formula; system; theory; remark; ΔH‡ (298 K, singlet path, vs. separated reactants) [kJ mol⁻¹]
gas-phase protolysis Ru(EtCp)2 + HCOOH → Ru(EtCp)(HCOO) + EtCpH; EtCpH: 1-ethylcyclopentadiene; PBE0-D3(BJ)//ωB97X-D3(BJ); "the same calculation in ωB97M-V missed its lab check on activation energies; the saddle lies below the separated products"; 170.5